Calculated properties

Within r²SCAN, L21 Ru2MnSn is found to have a net moment of 0.00 μB/atom. Within r²SCAN, TaMo3PdHg [P2/m, monoclinic] is found to have an energy of formation of -0.03 eV/atom. Within r²SCAN, a (101) slab of PbY2O2 [I4/mmm, tetragonal] is found to have a surface energy of 0.87 J/m2. Within r²SCAN, ZnH(OH) [Pna21, orthorhombic] is found to have a net moment of 0.00 μB/atom.